First-principles data

Within optB88-vdW//r²SCAN+rVV10, the reaction Ru(PhEt)(Et-chd) → Ru(PhEt)* + Et-chd (Ru(PhEt)(Et-chd) = (1-ethyl-1,4-cyclohexadiene)(ethylbenzene)ruthenium) at a full inhibitor layer of acetic acid (bound by AcOH + OH* → C2H3O2* + H2O; 3.4 per nm²), less one molecule per cell, on amorphous SiO2 with 4.1 OH per nm² (1.45 nm² cell) (remark: not checked against measurements; crowded by its periodic images; from a constrained structure, not a true saddle; one patch of a glass that a learned potential made; the constraint may raise the top; the slab has a lower form; the true top may be higher) is found to have an activation energy from the adsorbed state of 2.55 eV.

Within ωB97M-V//r²SCAN+rVV10, SiHMe3 adsorbed on Si0.5Ge0.5(100)-(2×1), with one H on each dimer atom (coverage 0.82 per nm², intact) (remark: not checked against measurements; one random arrangement of the alloy) is found to have an energy of adsorption, negative when adsorption is favorable of -0.41 eV.

Within LAK on r²SCAN geometries, an O atom (bonded to 3 Ga; 2.73 Å from the defect) at an O vacancy holding one H (charge +1; as H on metal; the missing O was bonded to 1 In and 2 Ga; nearest metals Ga at 1.7 Å, In at 2.2 Å, Ga at 2.5 Å, Zn at 3.0 Å and Ga at 3.5 Å) in amorphous InGaZnO4 of low density (5.53 g/cm³) (remark: such values missed their lab check; a learned potential made the glass) is found to have a nuclear quadrupole coupling constant C_Q of ¹⁷O of 4.58 MHz.

Within r2SCAN, an O atom (bonded to 1 In, 1 Ga and 1 Zn; to 2 In, 1 Ga and 1 Zn without the defect; 2.57 Å from the defect) at an O vacancy holding one H (charge -1; as H on metal; the missing O was bonded to 1 In, 1 Ga and 1 Zn; nearest metals Ga at 1.8 Å, Zn at 2.0 Å, In at 2.5 Å, Zn at 3.0 Å and Zn at 3.3 Å) in amorphous In-Ga-Zn-O (In:Ga:Zn = 2:1:2) (remark: such values missed their lab check; a learned potential made the glass; it may ionize in a larger cell; metals trap two of the electrons, and in HSE06 such forms are almost never as stable as charge +1; includes a lasting rearrangement of the glass) is found to have a nuclear quadrupole coupling constant C_Q of ¹⁷O of 4.92 MHz and a quadrupole asymmetry parameter η of 0.66.

Within r²SCAN+rVV10//rev-vdW-DF2, the reaction CN* → C* + N* on Si-terminated CoSi2(111) precovered with 16.1 Si per nm² (slab area 1.12 × 10⁻¹⁴ cm² per cell) (remark: not checked against measurements; the surface itself rearranges; the products may have a lower form, or attract) is found to have a ΔE of reaction with adsorbates at infinite separation of 1.40 eV.

the aqueous half-reaction [Ir(OH)6]²⁻ + H⁺ + e⁻ ⇌ [Ir(OH)5(H2O)]²⁻ was studied in ωB97M-V/SMD//B3LYP-D4 with no outer waters (remark: this method missed its lab check; the method's mean absolute error on like measurements is 0.49 V), where its standard half-cell reduction potential versus SHE equals 0.23 V.

the aqueous cleavage of the Ti-O bond of Ti(OH)2F-OTi(OH)3 (a cluster model of TiO2) by H3PO4 (3 further explicit waters, etchant at 1 mol/L, a path on which the metal first binds the new group) was studied in ωB97M-V/SMD//B3LYP-D4 (remark: this method missed its lab check; rough, as its top isn't a saddle; the metal has fewer neighbors than in many solids, so may react far more easily than its film; the metal may hold too few waters; ωB97M-V's barriers on metals are below measured ones; forms with a further bridge, which can be much lower, were left out), where its effective activation Gibbs energy at 25 °C (maximum rise above the lowest preceding minimum, reactants and off-path minima included) equals 57.0 kJ mol⁻¹ and its log10 of the Eyring rate constant per bond (s⁻¹) at 25 °C and 1 M etchant equals 2.8.

Cleavage fracture on (110) planes in cubic lithium fluoride (LiF) in Fm3̄m, No. 225 (stepped cleavage surface, 3.99 Å × 5.64 Å surface cell) was studied in PBEsol on rescaled r²SCAN geometries (remark: not checked against measurements), where its relaxed cleavage energy (sum over both faces, most stable structure found in r2SCAN) equals 1.204 J m⁻².